Simulation summary

[DFT (r2SCAN)] FeWN2 in P63/mmc, (10-14) surface, slab: large: DFT-r2SCAN adsorption energy of atomic hydrogen = -1.07 eV, DFT-r2SCAN adsorption energy of atomic sulfur = -2.50 eV, r²SCAN adsorption energy difference ΔE_H* − ΔE_S* = 1.43 eV
[DFT (r2SCAN)] BiCuS in P1 (remark: +0.00 eV and +0.03 eV on other faces): DFT-r2SCAN adsorption energy of atomic hydrogen = 0.29 eV
[DFT (r2SCAN)] TiTa3C4(100) in Pm-3m: DFT-r2SCAN adsorption energy of atomic hydrogen = 0.07 eV, DFT-r2SCAN adsorption energy of atomic chlorine = -1.49 eV, r²SCAN adsorption energy difference ΔE_H* − ΔE_Cl* = 1.56 eV
[DFT (r2SCAN)] ZrGa2(100) in Cmmm, slab: large: DFT-r2SCAN adsorption energy of atomic hydrogen = -0.14 eV